DFT results

| Compound | Symmetry | System | Theory | Remark | Result |
|---|---|---|---|---|---|
| Ti4GaSn | No. 187 | -4.5% biaxial strain in the (11-20) plane | optB86b-vdW | - | density of states within about 0.2 eV of the Fermi level 0.919 states/eV per atom; energy relative to the unstrained cell 57.16 meV/atom; mean in-plane stress, positive in tension -13.50 GPa |
| HfWO4 | No. 65 | - | DFT-HSE06 | - | density of states within about 0.2 eV of the Fermi level 0.304 states/eV per atom |
| AlMo5 | No. 65 | - | r²SCAN+SOC | - | density of states within about 0.2 eV of the Fermi level 0.774 states/eV per atom |
| Fe3CoPd2 | No. 123 | - | rVV10 | - | density of states within about 0.2 eV of the Fermi level 0.926 states/eV per atom; spin polarisation near the Fermi level -69.72 %; largest spin moment on one atom 2.880 μB |
| TaV2C2 | No. 166 | on the lattice of HfV2C2 | DFT-r2SCAN | - | density of states within about 0.2 eV of the Fermi level 0.552 states/eV per atom |
| ScZrRhCu | No. 216 | +0.75% biaxial strain in the (001) plane | HISS | - | density of states within about 0.2 eV of the Fermi level 0.529 states/eV per atom; mean Fermi velocity 5.373 10⁵ m/s; energy relative to the unstrained cell 1.179 meV/atom; mean in-plane stress, positive in tension 1.556 GPa |
| Ru5Ge | P2/m | +2% uniaxial strain along [010], other dimensions held | HISS | - | density of states within about 0.2 eV of the Fermi level 0.651 states/eV per atom; energy relative to the unstrained cell 6.861 meV/atom; uniaxial stress, positive in tension 8.369 GPa |
| Co5Al4Ge | No. 123 | - | BEEF-vdW | - | density of states within about 0.2 eV of the Fermi level 0.469 states/eV per atom; spin polarisation near the Fermi level 33.41 %; largest spin moment on one atom 0.646 μB |
| tin(II) telluride (SnTe) | No. 62 | - | rev-vdW-DF2 | - | density of states within about 0.2 eV of the Fermi level 0.027 states/eV per atom |
| Ti2Sn | No. 194 | - | r²SCAN+SOC | doubtful | density of states within about 0.2 eV of the Fermi level 0.439 states/eV per atom |
| HfPtPdAg | No. 119 | - | AM05 | - | density of states within about 0.2 eV of the Fermi level 0.339 states/eV per atom; mean Fermi velocity 5.889 10⁵ m/s |
| Fe2Pt3Ni | No. 12 | - | r²SCAN+rVV10 | - | density of states within about 0.2 eV of the Fermi level 0.564 states/eV per atom; spin polarisation near the Fermi level -54.22 %; largest spin moment on one atom 3.422 μB |
| BePbSb2 | I-42d | +1% biaxial strain in the (100) plane | DFT-PBEsol | - | density of states within about 0.2 eV of the Fermi level 0.150 states/eV per atom; energy relative to the unstrained cell 1.112 meV/atom; mean in-plane stress, positive in tension 0.639 GPa |
| Nb2CrCu | No. 225 | - | DFT-PBEsol | - | density of states within about 0.2 eV of the Fermi level 0.863 states/eV per atom; shear modulus (Hill average) 39.32 GPa; Young's modulus (Hill average) 110.8 GPa; elastic constant C11 245.3 GPa; elastic constant C12 182.5 GPa; elastic constant C44 45.70 GPa |
| Zr3O | No. 182 | - | DFT-r2SCAN | - | density of states within about 0.2 eV of the Fermi level 0.634 states/eV per atom |
| CaCu4Cd | No. 216 | - | mBEEF | - | density of states within about 0.2 eV of the Fermi level 0.527 states/eV per atom |